Within HISS, a Ga dangling bond (backed by two As and one O) with Si in place of the Ga near the interface of Al2O3 on Ga-terminated GaAs(001) (bottom cation-terminated (001) GaAs/Al2O3 interface #2, site 0.5 Å into GaAs) (remark: one site in one model; one charge is only metastable; the same calculation in HSE06 missed its lab check) is found to have a defect transition level (+2/+1) above E_V of GaAs of -0.15 eV and a defect transition level (0/-2) above E_V of GaAs of 2.14 eV.
V_As near the Al0.25Ga0.75As/GaAs(001) interface, with the Al0.25Ga0.75As pseudomorphic (0.7 Å from the interface 1 plane, in GaAs, coordinated to 4 Ga) was studied in TASK (remark: one site in one model; a metastable level in HSE06; the same calculation in HSE06 missed its lab check), where its defect transition level (+1/0) above E_V of GaAs equals 0.67 eV and its defect transition level (0/-1) above E_V of GaAs equals 0.58 eV.
a Ga vacancy near the interface of HfO2 on GaAs(110) (5.0 Å into the GaAs from interface 2, the lower (110) face of GaAs against HfO2, at a site bonded to 4 As) was studied in r²SCAN (remark: one site in one model; one charge is only metastable; the defect moves or rebonds away from this site; the same calculation in HSE06 missed its lab check), where its defect transition level (+3/+2) above E_V of GaAs equals -0.04 eV, its defect transition level (+3/+1) above E_V of GaAs equals -0.31 eV and its defect transition level (+2/+1) above E_V of GaAs equals -0.57 eV.